Ca at the Ga position paired with B at the Ga position in gallium mononitride (GaN) (charge 0, Cs symmetry, local vibrational mode: the highest of 9, mainly a stretch of N-B) was studied in r²SCAN, where its fractional contribution of the defect's boron atom to the kinetic energy of the mode equals 0.61, its normalized kinetic energy distribution (KED) weight in the mode for a neighboring N atom 1.44 Å away from the defect's B equals 0.36 and its angle of the mode eigenvector to the crystallographic c axis at the defect's boron atom equals 9 degrees.
Within r²SCAN, Hf on Ge's site next to interstitial H in alpha-quartz GeO2 [P3121] (charge +1, C1 symmetry, local vibrational mode: the 2nd highest of 3, a bend or wag of H across its bond to O) is found to have a fractional contribution of the defect's hydrogen atom to the kinetic energy of the mode of 0.92, a normalized kinetic energy distribution (KED) weight in the mode for a neighboring O atom 1.01 Å away from the defect's H of 0.07 and an angle of the mode eigenvector to the crystallographic c axis at the defect's hydrogen atom of 62 degrees.
Within r²SCAN, Be at the Si position paired with B at the Si position in 4H-carborundum (4H polytype, charge -1, C1 symmetry, local vibrational mode: the 2nd highest of 3, mostly of atoms other than the defect's B and Be, in a phonon gap) is found to have a squared amplitude of the normalized mass-weighted eigenvector on a C atom 1.71 Å from the defect B of 0.29, a squared amplitude of the normalized mass-weighted eigenvector on a C atom 1.72 Å from the defect B of 0.17, a squared amplitude of the normalized mass-weighted eigenvector on a C atom 1.98 Å from the defect B of 0.14, a squared amplitude of the normalized mass-weighted eigenvector on a C atom 1.60 Å from the defect B of 0.02 and a fractional contribution of the defect's boron atom to the kinetic energy of the mode of 0.02.
A F interstitial paired with a substitutional N dopant in germanium (Ge) (at the measured lattice, charge 0, C1 but nearly Cs symmetry, local vibrational mode: the 2nd highest of 4) was studied in r²SCAN (remark: the structure may be metastable in r2SCAN), where its fractional contribution of the defect's nitrogen atom to the kinetic energy of the mode equals 0.92, its mode KE fraction on one Ge at 1.94 Å from defect N (higher of 2 values) equals 0.04, its kinetic energy fraction of the mode localized on the smaller contributor of the 2 Ge neighbors at 1.94 Å from the defect N equals 0.04 and its angle between ⟨110⟩ and the displacement of the defect N atom equals 1 degrees.